epsilon-Ti2N (P42/mnm), (100) surface, 14.9 Å film / DFT-r2SCAN / density of states within about 0.2 eV of the Fermi level: 0.707 states/eV per atom
zircon-type lutetium arsenate, Ge at the As position (GeAs), 1 of 8 replaced / DFT-PBE / net spin moment of the cell: 1 μB / largest spin moment on one atom: 0.172 μB